Simulation summary

Q: What does r²SCAN+rVV10 with HSE06 band edges give for a selenium antisite on the sulfur site in AgInSeS [Cc] (Δμ at the growth limit of lowest defect ΔHf)?
A: The energy of defect formation with the Fermi level at the gap centre is 0.00 eV.

Q: What does r²SCAN with HSE06 band edges give for lanthanum incorporated on the mercury sublattice in HgCd₂O₃ [R-3m] (in equilibrium with the competing phases the host would decompose into) (remark: further charges may be stable)?
A: The energy of defect formation with the Fermi level at the gap centre is 2.90 eV.

Task: estimate the r²SCAN with HSE06 band edges result for F on Si's site in diamond cubic Si [Fd-3m] (in the growth that favours it most).
Answer: energy of defect formation with the Fermi level at the gap centre 3.97 eV

Q: What does r²SCAN+rVV10 with HSE06 band edges give for nitrogen incorporated on the oxygen sublattice in palladium selenite (PdSeO₃) [C2/m] (4i site at (0.11, 0, 0.87), in equilibrium with the host's decomposition products)?
A: The energy of defect formation with the Fermi level at the gap centre is 2.62 eV.

Task: estimate the r²SCAN with HSE06 band edges result for nitrogen incorporated on the oxygen sublattice in indium titanate (In₂TiO₅) [Pnma] (4c site at fractional coordinates (0.44, 0.25, 0.68), growth optimized for forming this defect) (remark: further charges may be stable).
Answer: energy of defect formation with the Fermi level at the gap centre 2.74 eV

Task: estimate the r²SCAN+rVV10 with HSE06 band edges result for a germanium self-interstitial in K₂GeAs₂ [Ibam] (Δμ at the growth limit of lowest defect ΔHf).
Answer: energy of defect formation with the Fermi level at the gap centre 1.70 eV

Q: What does r²SCAN with HSE06 band edges give for chromium incorporated on the tin sublattice in ordered BeSn₀.₅Si₀.₅As₂ [I-4] (Δμ at the growth limit of lowest defect ΔHf)?
A: The energy of defect formation with the Fermi level at the gap centre is 1.26 eV.

Task: estimate the r²SCAN with HSE06 band edges result for Ce on Mg's site in MgHfN2 [I41/amd] (in the growth that favours it most).
Answer: energy of defect formation with the Fermi level at the gap centre -0.25 eV